Calculated properties

an intermediate of the gas-phase ligand exchange Rh(acac)(cod) + AlH(CH3)2 → RhH(cod) + Al(acac)(CH3)2, singlet, with both the old and the new bonds; acac: acetylacetonate, cod: 1,5-cyclooctadiene by ωB97X-D3(BJ) -> length of the Rh–O bond that is cleaved in the reaction 2.09 angstrom, Rh–O Mayer BO (bond cleaved in the reaction) 0.26, length of the Al–H bond that is cleaved in the reaction 1.78 angstrom, Al–H Mayer BO (bond cleaved in the reaction) 0.41, Rh–H distance (bond formed in the reaction) 1.65 angstrom, bond order (Mayer) of the Rh–H bond formed on going from reactants to products 0.55